First-principles data

* 1T-Nb2CS2 (space group P-3m1): anisotropic Eliashberg theory in PBEsol Tc obtained by solving the anisotropic Eliashberg equations 1.3 K [experiment: Nb2CS2 (Tm2S2C type): superconducting temperature 7.6 K]
* RaPd2As2 (space group P4/mmm): anisotropic Eliashberg theory in PBEsol Tc obtained by solving the anisotropic Eliashberg equations 0.3 K
* Ba₃Pd₂ (space group R-3m): anisotropic Eliashberg theory in PBEsol Tc obtained by solving the anisotropic Eliashberg equations 0.0 K
* RbAgPb₃ (space group I4mm): anisotropic Eliashberg theory in PBEsol Tc obtained by solving the anisotropic Eliashberg equations 1.0 K